DFT results

tetragonal Mg<sub>2</sub>Pb<sub>10</sub>Te<sub>3</sub>Se<sub>6</sub>S<sub>3</sub> in I4/mmm, No. 139; HSE06; energy of formation: -0.62 eV per atom
monoclinic Y<sub>2</sub>Mg<sub>3</sub>Si<sub>3</sub>N<sub>8</sub> in Pm, No. 6, neutral point defect Va<sub>N</sub> (site 4 of 6), 32-atom cell; r2SCAN; mean outward shift of the defect site's first shell of neighbours: 0.059 Å; largest shift of a host atom: 0.185 Å
tetragonal Ni<sub>3</sub>Fe<sub>2</sub>Mn(100) slab in P4/nmm, No. 129, 7.0 Å film; r2SCAN; density of states within about 0.2 eV of the Fermi level: 0.739 states/eV per atom; spin polarisation near the Fermi level: -54.53 %; largest spin moment on one atom: 4.243 μB
tetragonal ZnCuMg<sub>4</sub>(100) slab in I422, No. 97, 6.5 Å film; r2SCAN+D3(BJ) (remark: doubtful); density of states within about 0.2 eV of the Fermi level: 0.398 states/eV per atom
orthorhombic PtCs<sub>2</sub>SSe in Imm2, No. 44, point defect Rb<sub>Cs</sub>, 25% Rb; HSE06; lattice constant a: 3.749 Å; lattice constant b: 10.51 Å; lattice constant c: 7.702 Å; mean distance from the doped site to its 17 nearest neighbours: 3.938 Å; change in volume per atom: -2.004 %
Sc4Ag2CuAl in R-3m, (11-20) surface, 7.1 Å film; PBEsol; density of states within about 0.2 eV of the Fermi level: 1.024 states/eV per atom
monoclinic Ni<sub>5</sub>Ir(010) slab in Cm, No. 8, 6.4 Å film; r2SCAN; work function: 4.46 eV
HfNb3O6 in R-3, Zr substituting for Hf, 1 in 4; DD-RSH-CAM; calculated widest gap near the Fermi level: 2.401 eV; calculated gap between filled and empty levels: 2.401 eV